Relaxed structures from a DFT study of these cases:
- the reaction Zr* + CH3CN(g) → Zr(CH3CN)* at a top Zr atom (originally bonded to 6 F; already out on the surface, 6.4 Å from its lattice site) on fluorinated monoclinic ZrO2(-111), with 18.0 F per nm²
- the reaction Zr(CH3CN)* + 4 F* → Zr vacancy + ZrF4(CH3CN)(g) at a top Zr atom (originally bonded to 6 F; already out on the surface, 6.4 Å from its lattice site) on fluorinated monoclinic ZrO2(-111), with 18.0 F per nm²
- the reaction Zr* + 4 F* → Zr vacancy + ZrF4(g) at a top Zr atom (originally bonded to 6 F; already out on the surface, 6.4 Å from its lattice site) on fluorinated monoclinic ZrO2(-111), with 18.0 F per nm²
- the reaction Zr* + 4 F* + CH3CN(g) → Zr vacancy + ZrF4(CH3CN)(g) at a top Zr atom (originally bonded to 6 F; already out on the surface, 6.4 Å from its lattice site) on fluorinated monoclinic ZrO2(-111), with 18.0 F per nm²
- a top Zr atom (originally bonded to 6 F; already out on the surface, 6.4 Å from its lattice site) carrying 1 CH3CN on fluorinated monoclinic ZrO2(-111), with 18.0 F per nm²

They can include metastable forms and reference structures, such as a clean host or a free molecule. Learned potentials proposed many of the starting structures, and made any amorphous part.

A slab (C2F48H3NO48Zr36), relaxed in r2SCAN+rVV10 with the first 48 atoms held:
138
Lattice="11.9703 0 0 -4.9808 11.1149 0 0 0 30" pbc="T T F"
F 9.416 1.998 6.005
F 3.769 5.708 6.004
F -1.879 9.416 6
F 6.556 1.361 6.582
F 0.907 5.067 6.582
F 7.224 8.771 6.582
F 2.499 2.951 6.812
F 8.819 6.657 6.812
F 3.168 10.36 6.813
F -0.054 2.424 6.918
F 6.268 6.127 6.92
F 0.618 9.832 6.919
F 1.662 0.015 7.116
F 7.983 3.722 7.116
F 2.332 7.427 7.116
F 10.669 0.321 7.457
F 5.018 4.027 7.457
F -0.633 7.733 7.457
Zr 9.733 2.516 7.792
Zr 4.082 6.221 7.793
Zr -1.568 9.925 7.79
O 4.276 0.652 7.855
O -1.375 4.358 7.854
O 4.945 8.062 7.856
Zr 6.382 0.217 8.083
Zr 0.73 3.923 8.081
Zr 7.05 7.628 8.082
Zr 3.832 2.529 8.253
Zr -1.818 6.235 8.253
Zr 4.502 9.94 8.254
F 8.421 0.907 8.529
F 2.77 4.612 8.528
F -2.88 8.319 8.529
Zr 0.496 0.382 8.725
Zr 6.815 4.087 8.724
Zr 1.165 7.793 8.724
F 1.828 2.098 8.913
F 8.149 5.802 8.914
F 2.499 9.507 8.915
O 5.924 2.207 8.965
O 0.273 5.912 8.964
O 6.593 9.617 8.966
O -0.662 2.122 9.224
O 5.658 5.827 9.225
O 0.008 9.533 9.225
O 8.57 3.279 9.473
O 2.92 6.984 9.473
O -2.73 10.69 9.473
O 3.843 2.967 10.198
O -1.803 6.678 10.229
O 4.522 10.391 10.186
O 6.679 0.224 10.503
O 1.006 3.979 10.539
O 7.306 7.598 10.502
O 0.213 0.321 10.822
O 6.537 3.99 10.828
O 0.913 7.702 10.838
Zr 5.564 2.001 11.109
Zr 6.259 9.413 11.101
Zr -0.134 5.769 11.195
O 4.281 0.444 11.275
Zr -0.275 2.38 11.327
O -1.42 4.182 11.3
Zr 6.038 6.066 11.318
O 4.906 7.86 11.29
Zr 0.375 9.759 11.325
Zr 8.598 3.53 11.527
Zr 2.97 7.245 11.527
O 9.748 1.727 11.618
O 4.07 5.438 11.593
O -1.56 9.156 11.566
Zr -2.709 10.953 11.554
Zr 8.437 0.162 11.732
Zr 2.757 3.864 11.749
Zr -2.867 7.613 11.819
O 1.738 1.937 12.049
O 8.074 5.579 12.049
O 2.44 9.321 12.075
O -3.954 9.387 12.163
O 7.325 1.935 12.348
O 1.679 5.693 12.429
O 4.48 2.899 12.657
O 5.12 10.242 12.658
O -1.071 6.725 12.788
O -0.201 2.841 13.405
O 6.097 6.494 13.419
O 0.346 9.843 13.454
O 2.853 0.308 13.582
O 8.991 3.724 13.634
O 3.303 7.454 13.712
F 0.087 0.322 13.816
O 2.45 3.694 13.941
F 6.51 3.827 13.893
O -3.242 7.303 13.899
O 3.118 11.105 13.929
Zr 7.871 5.516 14.139
Zr 1.539 1.779 14.198
Zr 2.18 9.249 14.158
F 5.608 1.239 14.364
F 0.899 7.481 14.537
F 6.51 8.913 14.479
Zr 4.54 3.318 14.585
Zr 5.235 10.798 14.555
F 0.043 5.132 14.665
Zr 2.165 5.699 14.676
Zr 7.655 1.99 14.785
Zr -1.305 7.217 14.836
O 4.22 5.243 14.881
O 9.782 1.587 14.962
Zr -1.352 3.428 14.963
Zr -0.816 10.781 15.041
Zr 5.065 7.133 15.061
O -1.876 9.096 15.249
F -2.27 5.413 15.312
F 4.107 9.224 15.37
F 3.317 1.93 15.515
F 1.72 0.019 15.771
F 0.361 2.359 15.788
F 6.621 5.783 15.754
F 1.114 9.81 15.784
F 5.917 2.932 16.024
F 8.43 3.478 15.971
F 3.185 7.055 16.121
Zr -3.948 9.19 16.162
F 7.576 0.89 16.333
F 6.325 10.574 16.287
F 1.901 4.825 16.378
F -3.207 7.366 16.452
F -0.481 6.955 16.578
F 6.143 8.001 16.631
F 4.256 0.045 16.908
N -1.047 3.989 17.174
C -0.544 4.629 17.986
F -3.736 9.53 17.984
H 1.045 5.774 18.58
C 0.095 5.427 18.99
H -0.532 6.288 19.22
H 0.269 4.83 19.885

A slab (C2F48H3NO48Zr36), relaxed in r2SCAN+rVV10 with the first 48 atoms held:
138
Lattice="11.9703 0 0 -4.9808 11.1149 0 0 0 30" pbc="T T F"
F 9.416 1.998 6.005
F 3.769 5.708 6.004
F -1.879 9.416 6
F 6.556 1.361 6.582
F 0.907 5.067 6.582
F 7.224 8.771 6.582
F 2.499 2.951 6.812
F 8.819 6.657 6.812
F 3.168 10.36 6.813
F -0.054 2.424 6.918
F 6.268 6.127 6.92
F 0.618 9.832 6.919
F 1.662 0.015 7.116
F 7.983 3.722 7.116
F 2.332 7.427 7.116
F 10.669 0.321 7.457
F 5.018 4.027 7.457
F -0.633 7.733 7.457
Zr 9.733 2.516 7.792
Zr 4.082 6.221 7.793
Zr -1.568 9.925 7.79
O 4.276 0.652 7.855
O -1.375 4.358 7.854
O 4.945 8.062 7.856
Zr 6.382 0.217 8.083
Zr 0.73 3.923 8.081
Zr 7.05 7.628 8.082
Zr 3.832 2.529 8.253
Zr -1.818 6.235 8.253
Zr 4.502 9.94 8.254
F 8.421 0.907 8.529
F 2.77 4.612 8.528
F -2.88 8.319 8.529
Zr 0.496 0.382 8.725
Zr 6.815 4.087 8.724
Zr 1.165 7.793 8.724
F 1.828 2.098 8.913
F 8.149 5.802 8.914
F 2.499 9.507 8.915
O 5.924 2.207 8.965
O 0.273 5.912 8.964
O 6.593 9.617 8.966
O -0.662 2.122 9.224
O 5.658 5.827 9.225
O 0.008 9.533 9.225
O 8.57 3.279 9.473
O 2.92 6.984 9.473
O -2.73 10.69 9.473
O 3.844 2.967 10.198
O -1.803 6.678 10.229
O 4.522 10.392 10.185
O 6.68 0.224 10.502
O 1.006 3.979 10.539
O 7.307 7.599 10.502
O 0.212 0.32 10.822
O 6.537 3.99 10.828
O 0.913 7.702 10.839
Zr 5.565 2 11.108
Zr 6.26 9.413 11.101
Zr -0.135 5.769 11.196
O 4.281 0.444 11.274
Zr -0.275 2.38 11.327
O -1.42 4.182 11.299
Zr 6.038 6.067 11.317
O 4.906 7.86 11.288
Zr 0.375 9.76 11.324
Zr 8.598 3.529 11.527
Zr 2.97 7.245 11.527
O 9.748 1.727 11.618
O 4.07 5.438 11.593
O -1.56 9.156 11.567
Zr -2.708 10.952 11.554
Zr 8.437 0.161 11.733
Zr 2.758 3.864 11.748
Zr -2.866 7.613 11.82
O 1.738 1.937 12.048
O 8.074 5.58 12.049
O 2.44 9.321 12.074
O -3.954 9.386 12.164
O 7.325 1.934 12.348
O 1.679 5.692 12.431
O 4.481 2.898 12.657
O 5.12 10.241 12.658
O -1.073 6.722 12.791
O -0.202 2.842 13.405
O 6.096 6.495 13.418
O 0.348 9.847 13.453
O 2.854 0.309 13.58
O 8.991 3.726 13.636
O 3.303 7.453 13.711
F 0.088 0.321 13.814
O 2.451 3.694 13.938
F 6.51 3.827 13.893
O -3.242 7.303 13.903
O 3.118 11.103 13.93
Zr 7.871 5.518 14.138
Zr 1.539 1.78 14.195
Zr 2.179 9.249 14.158
F 5.608 1.239 14.365
F 0.897 7.481 14.532
F 6.515 8.916 14.48
Zr 4.541 3.318 14.584
Zr 5.236 10.797 14.554
F 0.044 5.129 14.669
Zr 2.163 5.699 14.676
Zr 7.655 1.989 14.786
Zr -1.303 7.214 14.842
O 4.22 5.243 14.879
O 9.783 1.585 14.959
Zr -1.355 3.427 14.965
Zr -0.818 10.782 15.043
Zr 5.064 7.132 15.06
F -2.272 5.412 15.32
O -1.871 9.094 15.251
F 4.108 9.221 15.369
F 3.317 1.931 15.514
F 1.725 0.018 15.77
F 0.359 2.35 15.786
F 6.621 5.781 15.753
F 1.112 9.809 15.784
F 5.919 2.932 16.024
F 8.438 3.468 15.976
F 3.176 7.054 16.117
Zr -3.949 9.191 16.159
F 7.575 0.888 16.333
F 6.324 10.577 16.285
F 1.912 4.809 16.376
F -3.206 7.371 16.458
F -0.47 6.947 16.577
F 6.139 7.999 16.628
F 4.256 0.049 16.909
N -1.024 3.972 17.177
C -0.404 4.492 17.992
F -3.759 9.543 17.98
H 0.626 6.141 18.633
C 0.386 5.14 18.995
H 1.306 4.574 19.144
H -0.172 5.206 19.929

A slab (C2F48H3NO48Zr36), relaxed in r2SCAN+rVV10 with the first 48 atoms held:
138
Lattice="11.9703 0 0 -4.9808 11.1149 0 0 0 30" pbc="T T F"
F 9.416 1.998 6.005
F 3.769 5.708 6.004
F -1.879 9.416 6
F 6.556 1.361 6.582
F 0.907 5.067 6.582
F 7.224 8.771 6.582
F 2.499 2.951 6.812
F 8.819 6.657 6.812
F 3.168 10.36 6.813
F -0.054 2.424 6.918
F 6.268 6.127 6.92
F 0.618 9.832 6.919
F 1.662 0.015 7.116
F 7.983 3.722 7.116
F 2.332 7.427 7.116
F 10.669 0.321 7.457
F 5.018 4.027 7.457
F -0.633 7.733 7.457
Zr 9.733 2.516 7.792
Zr 4.082 6.221 7.793
Zr -1.568 9.925 7.79
O 4.276 0.652 7.855
O -1.375 4.358 7.854
O 4.945 8.062 7.856
Zr 6.382 0.217 8.083
Zr 0.73 3.923 8.081
Zr 7.05 7.628 8.082
Zr 3.832 2.529 8.253
Zr -1.818 6.235 8.253
Zr 4.502 9.94 8.254
F 8.421 0.907 8.529
F 2.77 4.612 8.528
F -2.88 8.319 8.529
Zr 0.496 0.382 8.725
Zr 6.815 4.087 8.724
Zr 1.165 7.793 8.724
F 1.828 2.098 8.913
F 8.149 5.802 8.914
F 2.499 9.507 8.915
O 5.924 2.207 8.965
O 0.273 5.912 8.964
O 6.593 9.617 8.966
O -0.662 2.122 9.224
O 5.658 5.827 9.225
O 0.008 9.533 9.225
O 8.57 3.279 9.473
O 2.92 6.984 9.473
O -2.73 10.69 9.473
O 3.844 2.978 10.195
O -1.807 6.676 10.238
O 4.528 10.395 10.182
O 6.68 0.238 10.505
O 1.009 3.984 10.546
O 7.315 7.588 10.517
O 0.212 0.314 10.82
O 6.541 3.994 10.827
O 0.913 7.707 10.84
Zr 5.54 2.015 11.121
Zr 6.268 9.406 11.105
O 4.272 0.44 11.247
Zr -0.131 5.778 11.204
Zr -0.264 2.378 11.305
O -1.418 4.184 11.29
Zr 6.045 6.064 11.335
O 4.91 7.862 11.285
Zr 0.373 9.766 11.322
Zr 8.606 3.549 11.511
Zr 2.972 7.253 11.528
O 9.752 1.733 11.629
O 4.075 5.446 11.597
O -1.554 9.145 11.591
Zr -2.705 10.941 11.554
Zr 8.442 0.16 11.709
Zr 2.771 3.868 11.763
Zr -2.867 7.592 11.857
O 1.745 1.928 12.035
O 8.071 5.559 12.095
O 2.436 9.34 12.065
O -3.952 9.376 12.177
O 7.325 1.949 12.358
O 1.685 5.71 12.435
O 4.461 2.876 12.664
O 5.116 10.239 12.654
O -1.076 6.713 12.808
O -0.169 2.877 13.371
O 6.111 6.517 13.427
O 0.371 9.93 13.453
O 2.862 0.296 13.573
O 9.001 3.696 13.634
O 3.297 7.512 13.7
F 0.067 0.369 13.773
O 8.118 0.019 13.924
O 2.429 3.703 13.941
F 6.446 3.821 13.914
O -3.25 7.263 13.945
Zr 1.559 1.774 14.176
Zr 7.841 5.48 14.218
Zr 2.182 9.283 14.155
F 5.629 1.357 14.496
F 0.885 7.538 14.542
F 6.516 8.964 14.475
Zr 5.238 10.836 14.541
Zr 7.715 2.052 14.622
Zr 4.476 3.365 14.644
F 0.061 5.158 14.683
Zr 2.161 5.744 14.687
O 4.196 5.317 14.791
Zr -1.275 3.466 14.899
Zr -1.319 7.226 14.881
O 9.787 1.646 14.958
Zr 5.055 7.183 15.044
Zr -0.803 10.813 15.053
O -1.863 9.12 15.249
F -2.243 5.373 15.349
F 4.108 9.27 15.371
F 3.271 1.892 15.501
F 1.667 0.023 15.737
F 0.393 2.428 15.764
F 8.029 3.718 15.816
F 6.553 5.856 15.786
F 1.15 9.896 15.788
F 3.182 7.098 16.11
Zr -3.962 9.206 16.176
F 7.56 1.156 16.32
F 5.502 3.186 16.276
F 1.97 4.796 16.342
F 6.296 10.626 16.284
F -3.191 7.386 16.473
F -0.485 6.913 16.583
F 6.15 8.069 16.629
F 4.209 0.023 16.931
N 10.401 3.443 17.205
C 9.712 3.064 18.044
F -3.779 9.584 17.992
H 7.962 2.113 18.517
C 8.806 2.572 19.04
H 9.305 1.825 19.659
H 8.45 3.395 19.659

A slab (C2F48H3NO48Zr36), relaxed in r2SCAN+rVV10 with the first 48 atoms held:
138
Lattice="11.9703 0 0 -4.9808 11.1149 0 0 0 30" pbc="T T F"
F 9.416 1.998 6.005
F 3.769 5.708 6.004
F -1.879 9.416 6
F 6.556 1.361 6.582
F 0.907 5.067 6.582
F 7.224 8.771 6.582
F 2.499 2.951 6.812
F 8.819 6.657 6.812
F 3.168 10.36 6.813
F -0.054 2.424 6.918
F 6.268 6.127 6.92
F 0.618 9.832 6.919
F 1.662 0.015 7.116
F 7.983 3.722 7.116
F 2.332 7.427 7.116
F 10.669 0.321 7.457
F 5.018 4.027 7.457
F -0.633 7.733 7.457
Zr 9.733 2.516 7.792
Zr 4.082 6.221 7.793
Zr -1.568 9.925 7.79
O 4.276 0.652 7.855
O -1.375 4.358 7.854
O 4.945 8.062 7.856
Zr 6.382 0.217 8.083
Zr 0.73 3.923 8.081
Zr 7.05 7.628 8.082
Zr 3.832 2.529 8.253
Zr -1.818 6.235 8.253
Zr 4.502 9.94 8.254
F 8.421 0.907 8.529
F 2.77 4.612 8.528
F -2.88 8.319 8.529
Zr 0.496 0.382 8.725
Zr 6.815 4.087 8.724
Zr 1.165 7.793 8.724
F 1.828 2.098 8.913
F 8.149 5.802 8.914
F 2.499 9.507 8.915
O 5.924 2.207 8.965
O 0.273 5.912 8.964
O 6.593 9.617 8.966
O -0.662 2.122 9.224
O 5.658 5.827 9.225
O 0.008 9.533 9.225
O 8.57 3.279 9.473
O 2.92 6.984 9.473
O -2.73 10.69 9.473
O 3.85 2.971 10.184
O -1.816 6.657 10.212
O 4.535 10.384 10.204
O 6.678 0.233 10.536
O 0.992 3.95 10.517
O 7.35 7.637 10.599
O 0.228 0.299 10.831
O 6.55 4.004 10.825
O 0.898 7.713 10.835
Zr 5.558 2.014 11.127
Zr -0.139 5.75 11.154
Zr 6.241 9.441 11.177
O 4.244 0.463 11.253
Zr -0.267 2.357 11.283
O -1.406 4.143 11.335
O 4.915 7.872 11.262
Zr 0.388 9.785 11.343
Zr 6.045 6.071 11.376
Zr 8.609 3.544 11.494
Zr 2.978 7.273 11.494
O 9.753 1.745 11.616
O 4.072 5.447 11.617
O -1.565 9.155 11.591
Zr -2.686 10.985 11.564
Zr 2.782 3.837 11.747
Zr 8.478 0.143 11.781
Zr -2.838 7.577 11.837
O 1.725 1.928 12.077
O 8.1 5.558 12.118
O 2.463 9.304 12.06
O 7.354 1.98 12.335
O 1.665 5.694 12.347
O -3.953 9.422 12.403
O 4.459 2.891 12.626
O -1.162 6.557 12.725
O 5.195 10.3 12.716
F -0.25 2.679 13.387
O 6.061 6.498 13.428
O 0.492 10.209 13.389
O 2.707 0.116 13.681
F 8.888 3.678 13.695
O 3.272 7.434 13.655
O 8.114 0.012 13.918
O 2.444 3.761 13.906
O -3.251 7.434 13.937
F 0.769 7.606 14.084
O 6.48 3.883 14.181
Zr 7.715 5.504 14.211
Zr 2.15 9.264 14.157
Zr 1.437 1.786 14.31
Zr 2.104 5.781 14.433
O 0.22 0.146 14.454
O 5.621 1.469 14.609
Zr 7.546 2.02 14.579
Zr 4.562 3.372 14.608
F 6.286 8.842 14.686
Zr -3.498 9.498 14.676
Zr -1.25 7.03 14.814
O -1.457 9.022 14.778
Zr 5.248 10.863 14.784
F 0.184 5.324 14.885
F 9.683 1.683 14.973
O 4.057 5.332 15.064
Zr -0.629 10.949 15.112
Zr 4.905 7.173 15.153
F 3.937 9.194 15.341
F 3.285 1.872 15.408
F 9.401 5.525 15.454
F 6.696 6.188 15.847
F 1.013 9.712 15.79
F 0.803 2.575 15.923
F 2.418 7.099 15.942
F -2.545 10.817 16.099
F 7.448 0.797 16.32
F 7.705 3.156 16.291
F -3.741 8.527 16.329
F 5.107 3.261 16.627
F -0.613 7.144 16.613
F 5.617 10.643 16.636
F 4.955 0.558 16.991
F 4.919 7.455 17.035
Zr 6.395 2 17.814
H 8.103 6.942 18.187
N 6.785 4.139 18.585
C 7.033 5.251 18.734
H 6.448 7.235 18.727
F 7.892 1.508 18.853
C 7.344 6.641 18.912
F 5.184 1.877 19.255
H 7.711 6.811 19.924

A slab (C2F48H3NO48Zr36), relaxed in r2SCAN+rVV10 with the first 48 atoms held:
138
Lattice="11.9703 0 0 -4.9808 11.1149 0 0 0 30" pbc="T T F"
F 9.416 1.998 6.005
F 3.769 5.708 6.004
F -1.879 9.416 6
F 6.556 1.361 6.582
F 0.907 5.067 6.582
F 7.224 8.771 6.582
F 2.499 2.951 6.812
F 8.819 6.657 6.812
F 3.168 10.36 6.813
F -0.054 2.424 6.918
F 6.268 6.127 6.92
F 0.618 9.832 6.919
F 1.662 0.015 7.116
F 7.983 3.722 7.116
F 2.332 7.427 7.116
F 10.669 0.321 7.457
F 5.018 4.027 7.457
F -0.633 7.733 7.457
Zr 9.733 2.516 7.792
Zr 4.082 6.221 7.793
Zr -1.568 9.925 7.79
O 4.276 0.652 7.855
O -1.375 4.358 7.854
O 4.945 8.062 7.856
Zr 6.382 0.217 8.083
Zr 0.73 3.923 8.081
Zr 7.05 7.628 8.082
Zr 3.832 2.529 8.253
Zr -1.818 6.235 8.253
Zr 4.502 9.94 8.254
F 8.421 0.907 8.529
F 2.77 4.612 8.528
F -2.88 8.319 8.529
Zr 0.496 0.382 8.725
Zr 6.815 4.087 8.724
Zr 1.165 7.793 8.724
F 1.828 2.098 8.913
F 8.149 5.802 8.914
F 2.499 9.507 8.915
O 5.924 2.207 8.965
O 0.273 5.912 8.964
O 6.593 9.617 8.966
O -0.662 2.122 9.224
O 5.658 5.827 9.225
O 0.008 9.533 9.225
O 8.57 3.279 9.473
O 2.92 6.984 9.473
O -2.73 10.69 9.473
O 3.85 2.972 10.184
O -1.816 6.657 10.212
O 4.535 10.384 10.205
O 6.678 0.233 10.536
O 0.992 3.95 10.517
O 7.35 7.637 10.6
O 0.228 0.299 10.832
O 6.551 4.004 10.825
O 0.898 7.713 10.835
Zr 5.558 2.014 11.126
Zr -0.139 5.751 11.154
Zr 6.241 9.441 11.178
O 4.244 0.463 11.252
Zr -0.268 2.357 11.283
O -1.406 4.143 11.335
O 4.915 7.872 11.262
Zr 0.388 9.785 11.343
Zr 6.045 6.072 11.376
Zr 8.609 3.544 11.494
Zr 2.978 7.273 11.494
O 9.753 1.744 11.615
O 4.072 5.447 11.617
O -1.565 9.155 11.591
Zr -2.686 10.985 11.565
Zr 2.781 3.837 11.746
Zr 8.478 0.143 11.781
Zr -2.838 7.577 11.838
O 1.725 1.928 12.077
O 8.101 5.558 12.118
O 2.464 9.305 12.06
O 7.355 1.98 12.335
O 1.665 5.694 12.347
O -3.953 9.423 12.403
O 4.458 2.89 12.625
O -1.162 6.558 12.725
O 5.195 10.299 12.717
F -0.251 2.678 13.388
O 6.062 6.499 13.428
O 0.491 10.209 13.389
O 2.706 0.115 13.682
F 8.888 3.677 13.695
O 3.271 7.435 13.656
O 8.114 0.012 13.919
O 2.443 3.76 13.906
O -3.25 7.434 13.937
F 0.77 7.606 14.086
O 6.479 3.883 14.178
Zr 7.715 5.504 14.211
Zr 2.151 9.265 14.156
Zr 1.436 1.786 14.311
Zr 2.105 5.78 14.434
O 0.22 0.146 14.456
O 5.622 1.47 14.609
Zr 7.546 2.021 14.579
Zr 4.562 3.371 14.606
F 6.286 8.842 14.689
Zr -3.497 9.498 14.677
Zr -1.249 7.029 14.815
O -1.457 9.022 14.781
Zr 5.248 10.862 14.786
F 0.183 5.322 14.882
F 9.683 1.683 14.974
O 4.059 5.331 15.06
Zr -0.628 10.95 15.113
Zr 4.905 7.173 15.153
F 3.936 9.193 15.342
F 3.285 1.872 15.408
F 9.402 5.524 15.452
F 6.697 6.187 15.846
F 1.015 9.714 15.79
F 0.802 2.576 15.923
F 2.418 7.092 15.946
F -2.545 10.817 16.1
F 7.448 0.802 16.323
F 7.703 3.162 16.289
F -3.741 8.526 16.331
F 5.103 3.261 16.626
F -0.609 7.14 16.612
F 5.613 10.645 16.639
F 4.956 0.559 16.99
F 4.919 7.449 17.035
Zr 6.394 2.005 17.814
H 7.898 7.022 18.141
N 6.763 4.146 18.585
C 6.983 5.262 18.748
F 7.898 1.527 18.851
C 7.262 6.655 18.949
H 6.328 7.217 18.922
F 5.187 1.87 19.257
H 7.763 6.797 19.907

A slab (C2F48H3NO48Zr36), relaxed in r2SCAN+rVV10 with the first 48 atoms held:
138
Lattice="11.9703 0 0 -4.9808 11.1149 0 0 0 30" pbc="T T F"
F 9.416 1.998 6.005
F 3.769 5.708 6.004
F -1.879 9.416 6
F 6.556 1.361 6.582
F 0.907 5.067 6.582
F 7.224 8.771 6.582
F 2.499 2.951 6.812
F 8.819 6.657 6.812
F 3.168 10.36 6.813
F -0.054 2.424 6.918
F 6.268 6.127 6.92
F 0.618 9.832 6.919
F 1.662 0.015 7.116
F 7.983 3.722 7.116
F 2.332 7.427 7.116
F 10.669 0.321 7.457
F 5.018 4.027 7.457
F -0.633 7.733 7.457
Zr 9.733 2.516 7.792
Zr 4.082 6.221 7.793
Zr -1.568 9.925 7.79
O 4.276 0.652 7.855
O -1.375 4.358 7.854
O 4.945 8.062 7.856
Zr 6.382 0.217 8.083
Zr 0.73 3.923 8.081
Zr 7.05 7.628 8.082
Zr 3.832 2.529 8.253
Zr -1.818 6.235 8.253
Zr 4.502 9.94 8.254
F 8.421 0.907 8.529
F 2.77 4.612 8.528
F -2.88 8.319 8.529
Zr 0.496 0.382 8.725
Zr 6.815 4.087 8.724
Zr 1.165 7.793 8.724
F 1.828 2.098 8.913
F 8.149 5.802 8.914
F 2.499 9.507 8.915
O 5.924 2.207 8.965
O 0.273 5.912 8.964
O 6.593 9.617 8.966
O -0.662 2.122 9.224
O 5.658 5.827 9.225
O 0.008 9.533 9.225
O 8.57 3.279 9.473
O 2.92 6.984 9.473
O -2.73 10.69 9.473
O 3.856 2.969 10.187
O -1.812 6.658 10.225
O 4.53 10.374 10.2
O 6.678 0.235 10.528
O 0.999 3.945 10.525
O 7.334 7.646 10.589
O 0.225 0.3 10.827
O 6.548 4.003 10.825
O 0.888 7.697 10.836
Zr 5.583 1.997 11.095
O 4.256 0.445 11.235
Zr -0.125 5.747 11.164
Zr 6.206 9.447 11.188
Zr -0.284 2.348 11.292
O -1.406 4.168 11.32
O 4.905 7.855 11.275
Zr 0.383 9.771 11.343
Zr 6.045 6.073 11.409
O 9.746 1.765 11.534
Zr 8.602 3.575 11.486
Zr 2.968 7.253 11.513
Zr -2.682 10.968 11.541
O -1.573 9.141 11.596
Zr 2.756 3.832 11.741
O 4.077 5.411 11.654
Zr 8.479 0.162 11.772
Zr -2.881 7.579 11.824
O 2.45 9.289 12.03
O 1.761 1.885 12.086
O 8.099 5.601 12.114
O 7.365 1.994 12.343
O 1.652 5.691 12.388
O -3.967 9.419 12.385
O 4.424 2.766 12.618
O 5.14 10.308 12.714
O -1.122 6.632 12.771
F -0.078 2.876 13.316
O 0.456 10.131 13.408
O 6.096 6.557 13.452
F 8.925 3.798 13.623
O 2.751 0.075 13.669
O 3.268 7.423 13.653
O 8.029 0.011 13.847
O 2.503 3.753 13.885
O 6.443 3.909 13.943
O -3.225 7.482 13.949
Zr 2.184 9.28 14.132
O 0.143 0.238 14.19
Zr 1.475 1.718 14.264
F 9.847 1.773 14.253
Zr 7.688 5.479 14.271
F 0.809 7.561 14.391
Zr 4.614 3.349 14.478
Zr 2.192 5.734 14.534
Zr 7.657 2.096 14.589
F 6.26 8.917 14.648
Zr -1.27 7.082 14.75
Zr -3.598 9.559 14.655
F 0.122 5.188 14.784
Zr 5.162 10.983 14.795
O 5.726 1.558 14.912
O 4.186 5.288 15.047
O -1.501 9.045 15.06
Zr -0.622 10.96 15.148
Zr 4.921 7.22 15.209
F 3.963 9.286 15.344
F 3.32 1.946 15.447
F 9.444 5.606 15.428
F 0.598 2.732 15.787
F 1.178 9.903 15.793
F 1.959 0.046 15.926
F 7.841 3.602 15.9
F 6.683 6.176 15.88
F 2.771 7.18 15.965
F 8.521 0.904 16.051
F -3.847 8.687 16.348
F 1.933 4.846 16.462
F 5.971 10.851 16.535
F -0.526 6.49 16.661
F 10.296 3.579 16.97
F 5.123 7.692 17.031
F 4.326 0.009 17.052
Zr 0.001 4.423 17.114
N 0.803 2.589 18.294
H -4.334 10.604 18.261
C 1.037 1.491 18.549
H -2.628 11.015 18.531
C 1.328 0.117 18.84
F 0.02 5.125 18.862
H -3.777 11.04 19.906
